DFT results

Calculations on K2SnSi3O9·H2O (No. 19) with hybrid DFT (HSE06) yield a calculated E_g (direct) of 6.05 eV.
Calculations on BeSiSe3 (Cc) with hybrid DFT (HSE06) yield a calculated E_g (direct) of 2.06 eV.
With r²SCAN0, we obtain for Rb3TaO3(O2) (No. 14) a calculated E_g (direct) of 6.13 eV, a ρ_calc of 4.42 g/cm^3 and an energy relative to competing phases of 74 meV per atom.
With hybrid DFT (HSE06), we obtain for ordered InAs0.5P0.5 (No. 115) a calculated E_g (direct) of 0.89 eV.